Calculated properties

Compound & Space group & Case & Theory & Remark & Result \\
\hline
Al$_{2}$Ba$_{3}$O$_{9}$Ti & #164 & - & r²SCAN & - & density 5.944 g/cm³; mean distance to the nearest neighbour 2.127 Å; lattice constant a 5.572 Å; lattice constant c 6.834 Å; mean distance from the Ba site to its 12 nearest neighbours 2.787 Å \\
N$_{6}$OSb$_{4}$ & #58 & - & r²SCAN+D4 & without LO-TO splitting & highest zone-center phonon frequency 953 cm-1 \\
Sc2SbBi & R-3m & - & PET-OMat-S (machine-learned potential) & - & shear modulus (Hill average) 28.61 GPa; Young's modulus (Hill average) 73.99 GPa; elastic constant C11 95.65 GPa; elastic constant C12 35.76 GPa; elastic constant C13 47.43 GPa; elastic constant C33 84.14 GPa \\
BiLuO$_{2}$ & #166 & - & MACE-MPA-0 (machine-learned potential) & - & volume 17.6 Å³/atom \\
CoCu$_{4}$Ta & #216 & - & RPA@r²SCAN & doubtful: it includes the strain energy of another functional's geometry & formation energy 0.10 eV/atom \\
C$_{4}$H$_{5}$N$_{3}$Se & #2 & - & HSE06+D3 & - & volume 11.3 Å³/atom \\
Co3Pt2Fe3 & R-3m & - & r²SCAN & - & formation energy -0.12 eV/atom \\
NbS$_{5}$TeW$_{2}$ & #8 & - & r²SCAN+rVV10 & doubtful: it includes the strain energy of another functional's geometry & formation energy -0.89 eV/atom \\
Au$_{2}$KO$_{4}$P & #121 & - & GGA-PBEsol & - & reflectance at 589 nm 16.99 %; refractive index at 589 nm 2.302; extinction coefficient at 589 nm 0.435; refractive index at 193 nm 1.950; extinction coefficient at 193 nm 0.824 \\
AgPt$_{4}$Y & #216 & - & HSE & - & volume 17.7 Å³/atom \\
Mg7MnO8 & P4/mmm & +1% uniaxial strain along [110], other dimensions held & r²SCAN & - & largest spin moment on one atom 4.503 μB; median energy of the optical transitions 11.81 eV; energy relative to the unstrained cell 0.901 meV/atom; uniaxial stress, positive in tension 3.363 GPa \\
Ca$_{3}$Cd$_{2}$Cu$_{2}$P$_{4}$ & #164 & - & r²SCAN & - & shear modulus (Hill average) 46.51 GPa; Young's modulus (Hill average) 114.3 GPa; elastic constant C11 156.0 GPa; elastic constant C12 46.01 GPa; elastic constant C13 35.31 GPa \\